| crystal | symmetry | system | functional | remark | result |
|---|---|---|---|---|---|
| amorphous SiO₂ with a surface OH density of 4.1 nm⁻² | - | band of the bend of OH bonded to Si (the highest in wavenumber of 3 such; one mode per cell) at the reacting site after the step O-H* + SiH3(NiPr2) → O-SiH3* + HNiPr2, 1.5 nm² cell | DFT-PBEsol | such values missed their lab check in r2SCAN+rVV10; one small patch, and a learned potential made the glass; the product may have lower forms | band position (harmonic approximation) 1183 cm⁻¹ |
| amorphous In-Ga-Zn oxide (In:Ga:Zn = 10:1:1) | - | nearest metal to an H on metal at an O vacancy holding two H (charge +2) | HSE06 on r²SCAN geometries | such values missed their lab check, which had only other elements; a learned potential made the glass | unsigned ¹¹⁵In QCC (C_Q), avg. of 4 In sites 182 MHz; lowest absolute value of C_Q(¹¹⁵In) across 4 sites occupied by indium 66 MHz; ¹¹⁵In nuclear quadrupole coupling constant C_Q (absolute value, maximum over 4 indium sites) 303 MHz; standard deviation (1σ) of the magnitude of the ¹¹⁵In quadrupolar coupling constant C_Q over 4 In sites 103 MHz |
| titanium trialuminide | No. 139 | interstitial B (Bᵢ) diffusion, at the highest saddle for diffusion in three dimensions, B next to 5 Al and 1 Ti, host Al displaced off the lattice sites | DFT (r2SCAN) | rough, from a coarse k-mesh | Ω_rel 10.4 Å3 |
| [La(HO₂)(H₂O)₇]2+ cation in aqueous media | - | distorted capped square antiprismatic, singlet, ligand bound by 1 O and 1 OH, protonated at coordinated O; ligand, in any protonation state: peroxide | ωB97M-V/SMD//B3LYP-D4 with no outer waters | - | La–ligand Wiberg bond order (O donor) 0.45; Wiberg bond order from La to the ligand's OH 0.21; lowest Wiberg index between lanthanum and an aqua ligand 0.23; highest Wiberg bond index (WBI) between La and a coordinated water molecule 0.25 |
| gaseous Mg(NEt2)(OH) | - | name: (diethylamido)(hydroxo)magnesium | ωB97X-D3(BJ) | - | net Hirshfeld charge on the Mg atom 0.65 e; Hirshfeld fragment charge q(NEt2) -0.26 e; Hirshfeld charge on the OH ligand -0.40 e |
| zinc-blende Si₀.₅Ge₀.₅ | No. 216 | H at an interstitial site paired with P on the Si site, an ordered alloy, charge +1, spin 1/2, about C3v symmetry, nucleus: Ge with 4 Si at 2.39 to 2.40 Å, 3.62 Å from the atom with the most spin, mean of 3 alike | DD-PBE0 on HSE06 geometries | this charge is never the stable one; the isotropic part lacks core polarization | isotropic hyperfine coupling A_iso of the ⁷³Ge nucleus -10.9 MHz; anisotropic ⁷³Ge hyperfine coupling constant b (A∥ = a + 2b) -0.99 MHz |
| gaseous CoBr(CO)2 | - | name: bromodicarbonylcobalt | ωB97M-V without VV10//ωB97X-D3(BJ) | - | permanent dipole moment 4.45 D |
| exchange reaction NbF₅(g) + SiH₂Cl₂(g) → NbClF₄(g) + SiH₂ClF(g) | - | - | transition-state theory with Eckart tunneling on ωB97M-V//ωB97X-D3(BJ) | not checked against measurements | log10(k_∞/cm³ molecule⁻¹ s⁻¹) at 100 °C -20.5; log10(k_∞/cm³ molecule⁻¹ s⁻¹) at 200 °C -19.2; log10(k_∞/cm³ molecule⁻¹ s⁻¹) at 300 °C -18.4; log10(k_∞/cm³ molecule⁻¹ s⁻¹) at 400 °C -17.7 |
| gaseous PtMe2 | - | name: dimethylplatinum | binary-encounter-Bethe (BEB) theory on Hartree-Fock orbitals with an ωB97M-V threshold | not checked against measurements; Hartree-Fock's electronic state may differ from DFT's | electron-impact total ionization cross section (TICS) at 70 eV 12.9 Å²; electron-impact total ionization cross section (TICS) at 100 eV 12.5 Å²; electron-impact total ionization cross section (TICS) at 200 eV 9.97 Å²; electron-impact total ionization cross section (TICS) at 500 eV 5.90 Å²; electron-impact total ionization cross section (TICS) at 1000 eV 3.59 Å² |
| substrate-free HfO₂ film 6 cation layers thick, cut parallel to the (010) plane of the monoclinic P21/c crystal | - | with 3 H2O taken up on each face per 26 Å² cell | r²SCAN+rVV10 | not checked against measurements | mean nearest-neighbor cation–anion distance in cation layer 1 from the surface (two-face average) 2.120 Å; mean nearest-neighbor cation–anion distance in cation layer 2 from the surface (two-face average) 2.127 Å; mean nearest-neighbor cation–anion distance in cation layer 3 from the surface (two-face average) 2.126 Å |
| Cu (111), bare | - | reaction Ta(NMe2)5 → C10H29N5Ta* + H* (by C-H scission; Ta(NMe2)5 = pentakis(dimethylamido)tantalum), 0.88 nm² cell, gas at 10 Pa | transition-state theory on r²SCAN+rVV10 | this method missed its lab check on sticking probabilities; crowded by its periodic images | Arrhenius E_a of the reaction from the adsorbed state at 250 °C 0.59 eV; base-10 logarithm of the Arrhenius A factor for reaction from the adsorbed precursor state in s⁻¹ at 250 °C 12.7; log10 of the first-order rate constant for reaction of the adsorbed species, in s⁻¹, at 250 °C 7.1; log10(k_rev/s⁻¹) at 250 °C 11.0; log10 of the reaction probability at 250 °C 0.0 |
| hydrogen interstitial (H_i) in a-In-Ga-Zn-O with In:Ga:Zn = 4:2:3 | - | 168-atom sample no. 5 | DFT (r2SCAN) | a learned potential made the glass; not checked against measurements | all-O-site mean energy relative to the global minimum found, q = +1 1.04 eV; spread (standard deviation) of the site energies over all O sites, charge state +1 0.41 eV |
| low-density amorphous InGaZnO₄ (5.24 g/cm³) | - | O atom (bonded to 2 In and 1 Zn; 2.82 Å from the defect) at interstitial H (charge +1; as a hydroxyl; nearest metals Ga at 2.5 Å, Zn at 2.7 Å, In at 2.9 Å, Ga at 3.0 Å and In at 3.0 Å) | DFT (r2SCAN) | not checked against measurements; a learned potential made the glass; without the cell's charged background, about 0.2 eV higher per unit of positive charge; with the core hole its sign may differ | initial-state contribution to the O 1s binding energy shift from the average over O atoms in the defect-free film -0.10 eV; initial-state oxygen 1s core-electron binding energy minus that of the same atom without the defect 0.14 eV |
| a-InGaO (In:Ga = 2:1) | - | In atom (neighbours O at 2.12, 2.12, 2.16, 2.24, 2.27 and 2.38 Å; nearest metal In at 3.18 Å; 6.56 Å from the defect) at an O vacancy holding one H (charge 0; as H on metal; the missing O was bonded to 2 In and 1 Ga; nearest metals Ga at 1.9 Å, In at 2.2 Å, In at 2.3 Å, In at 3.4 Å and In at 3.5 Å) | DFT (r2SCAN) | not checked against measurements; a learned potential made the glass; this method's Ga and In couplings were 30 to 70% too small in two measured radicals; the isotropic part lacks core polarization; this form is never the stable one in HSE06 | isotropic part of the ¹¹⁵In hyperfine tensor 69.6 MHz; ¹¹⁵In hyperfine interaction along the principal axis of weakest coupling 67.7 MHz; ¹¹⁵In hyperfine interaction along the principal axis of second-strongest coupling 67.9 MHz; ¹¹⁵In hyperfine coupling tensor principal component (largest in magnitude) 73.1 MHz |
| TiO₂ glass | - | one H2O molecule, at one cell's lowest site, centred 2.32 Å from the nearest atom of the undisturbed glass, closest contact H to O 1.95 Å | r²SCAN+rVV10 | not checked against measurements; a learned potential made the glass; for the intact gas, which may also react with the glass | insertion energy (from the gas phase, negative when bound) -1.04 eV; zero-point energy correction to the solution energy 0.13 eV |
| solid Zr(C5H5)2Cl2 | - | molecular crystal, space group P-1, 4 formula units per primitive cell | rev-vdW-DF2 | this method missed its lab check on differences between like compounds; melting and decomposition are ignored; this method overstates metal-organics' vapor pressures, on average over tenfold; this functional's sublimation energies depend on the pseudopotentials | log10 of the vapor pressure in Pa at 25 °C -3.4; log10 of the vapor pressure in Pa at 100 °C 0.4; log10 of the vapor pressure in Pa at 150 °C 2.2; log10 of the vapor pressure in Pa at 200 °C 3.6; temperature for a sublimation pressure of 1 Torr 421 K |
| 4H-silicon carbide | - | Mn on the Si site, 4H polytype, charge -2, spin 5/2, on the hexagonal site of Si, about C3v symmetry, nucleus: C with 3 Si at 1.81 to 1.82 Å and 1 Mn at 2.07 Å, 2.07 Å from the atom with the most spin, mean of 3 alike | PBEsol on HSE06 geometries | - | isotropic HFCC for ¹³C -5.21 MHz; axial component b of the carbon-13 hyperfine tensor (A∥ = a + 2b) 1.40 MHz; net spin within the atom's Voronoi cell 0.082 electrons |
| As dangling bond (backed by one Al, one Ga and one In) with O in place of the As near the interface of Al2O3 on As-terminated In0.5Ga0.5As(001) | - | 0.8 Å into the In0.5Ga0.5As from interface 2, the lower As-terminated (001) face of In0.5Ga0.5As against Al2O3 | DFT (r2SCAN) | one site in one model; the defect moves or rebonds away from this site; not checked against measurements | passivation reaction energy (negative if exothermic) exchanging atoms with O2 molecules and grey As (Fermi level at mid-gap of In0.5Ga0.5As) -2.32 eV |
| α-aluminum oxide | - | vacant Al site paired with C on the Al site, charge 0, spin 1, about C1 symmetry, nucleus: O with 3 Al at 1.87 to 1.94 Å, 5.09 Å from the atom with the most spin | hybrid DFT (HSE06) | the ground state is unsure | isotropic hyperfine interaction with the oxygen-17 nucleus -25.6 MHz; ¹⁷O anisotropic HFCC A_aniso (A∥ = A_iso + 2A_aniso) -60.9 MHz; C_Q(¹⁷O) -13.1 MHz; EFG asymmetry parameter η 0.19; net spin within the atom's Voronoi cell 0.784 electrons; atomic s spin population ρ_s (PAW sphere) 0.012 electrons |
| ZB indium(III) phosphide | - | Se on the P site, charge +1, no free-carrier scattering | r²SCAN + T-matrix and Boltzmann transport | this method missed its lab check on dopants that give free carriers; the defect's scattering is probably a little low | phonon thermal conductivity at 300 K and a defect density of 1 × 10¹⁷ cm⁻³ 64.1 W/m·K; κ_lat(300 K) at a defect concentration of 1×10¹⁸ cm⁻³ 63.0 W/m·K; phonon thermal conductivity at 300 K and a defect density of 1 × 10¹⁹ cm⁻³ 55.3 W/m·K; phonon thermal conductivity at 300 K and a defect density of 1 × 10²⁰ cm⁻³ 34.3 W/m·K; κ_lat(300 K) at a defect concentration of 1×10²¹ cm⁻³ 15.9 W/m·K |
| gaseous Et2S2 | - | name: diethyl disulfide | ωB97M-V without VV10//ωB97X-D3(BJ) | not checked against measurements | average static electronic dipole polarizability 14.2 Å3 |
| trinickel aluminide | No. 221 | O bound to the Al vacancy, O next to 4 Ni and 1 Al | DFT (r2SCAN) | run without spin, though r2SCAN would give the crystal moments | O Bader charge -1.20 e; Bader atomic volume of oxygen 9.1 Å3 |
| antipolar Pbca-ZrO₂ with 3.12% of the host cations replaced by gallium and 3.12% by niobium | - | stress-free, one quasi-random Zr30GaNbO64 cell | DFT-PBEsol | not checked against measurements | total energy difference with respect to the polar Pca2_1 polymorph -6.8 meV per formula unit |
| hafnium | No. 194 | Cu impurity | DFT (r2SCAN) | this method missed its lab check on differences between solutes | activation energy for vacancy-mediated diffusion at equilibrium, referenced to the most stable site 3.24 eV |
| gas-phase reaction W(C2H4)(CO)5 → W(CO)5 + C2H4 | - | - | a collision-limit estimate on CCSD(T)//PBE0-D3(BJ) | not checked against measurements | upper limit of log10 k∞ (k∞ in s⁻¹) at 200 °C 2.7; upper limit of log10 k∞ (k∞ in s⁻¹) at 300 °C 5.4; upper limit of log10 k∞ (k∞ in s⁻¹) at 400 °C 7.3 |
| 2-atom Rh cluster on Ru(0001), with a full layer of H in fcc hollows | - | lowest form found, including any reaction with the surface | r²SCAN+rVV10 | it reacts with the surface, and a lower structure may well be missing | shortest Rh-Rh bond length in the cluster 2.64 Å; d_min to surface H 1.74 Å; Σq_Bader over the cluster atoms 0.20 e; μ_spin(cluster), Hirshfeld 0.0 μB; cluster adhesion energy referenced to the unrelaxed gas-phase cluster in its supported shape (positive means bound) 7.05 eV |
| amorphous Zr2Al2O7 | - | reaction Zr-O + H2O → Zr-OH + H-O of one molecule with one Zr-O bond, at one 2.23 Å bond picked for a low transition state, with the attacked Zr bonded to 7 O, and the leaving O to 3 Zr at angles of 87° and 146° to the bond | r²SCAN+rVV10 | this method missed its lab check on reaction energies; a learned potential made the glass; other bonds change too; the search is unsure in glasses with a metal; the molecule falls apart with no barrier | energy change on reaction, starting from the free gas and the gas-free glass (negative when favoured) -1.00 eV |
| O diffusion in fcc Al (bulk) | - | - | RPBE | the same calculation in r2SCAN missed its lab check | Q (formation + migration) 1.01 eV |
| SiO adsorbed on Si-terminated TaSi2(10-12) | - | - | detailed balance with unit sticking on rev-vdW-DF2 | this method missed its lab check on binding energies | log10(k_des/s⁻¹) at 200 °C -11.3; log10(k_des/s⁻¹) at 300 °C -6.5; log10(k_des/s⁻¹) at 400 °C -3.1 |
| Nb-doped InGaZnO₄ (R3m, 25% of Ga sites substituted, 3.1×10²¹ cm⁻³) | - | crystal with Ga and Zn in separate layers, periodic array of neutral dopants, at the undoped r2SCAN lattice, site symmetry m, no spin-orbit coupling | DFT (r2SCAN) | the same calculation in HSE06 missed its lab check; another form is close in energy, and other methods may prefer it; dopant states pin the Fermi level, so the carrier count is an estimate | band-filling shift of the absorption edge for as many electrons in the rigid bands of the dopant-free host 1.796 eV; electron optical mass (pristine host, rigid-band model, same carrier concentration) 0.621 m₀; unscreened free-carrier plasma energy from rigid filling of the undoped host's conduction bands to the same electron concentration 2.33 eV |
| amorphous In2O3 | - | O atom (bonded to 3 In; 1.66 Å from the defect) at interstitial H (charge -1; as a hydroxyl; nearest metals In at 2.6 Å, In at 2.7 Å, In at 2.8 Å, In at 2.9 Å and In at 2.9 Å) | LAK on r²SCAN geometries | such values missed their lab check; a learned potential made the glass; it may ionize in a larger cell; metals trap two of the electrons, and in HSE06 such forms are almost never as stable as charge +1; includes a lasting rearrangement of the glass | ¹⁷O quadrupole coupling constant (C_Q) 3.47 MHz |
| La₃V₂N₆ | No. 139 | r2SCAN structure | r²SCAN + spin-orbit coupling + Boltzmann transport with a constant relaxation time | the same calculation in r2SCAN missed its lab check on Hall coefficients for a constant mean free path; so anisotropic that a polycrystal's value can lie far from the mean | ordinary Hall coefficient for B ∥ a and ω_cτ ≪ 1 at 295 K (R_H < 0 for electrons) -5.82 ×10⁻¹⁰ m³/C; low-field ordinary Hall coefficient R_H at 295 K for B ∥ c -9.09 ×10⁻¹⁰ m³/C; ordinary Hall coefficient R_0 in the weak-field limit at 295 K, averaged over directions (negative for electron-like carriers) -6.91 ×10⁻¹⁰ m³/C |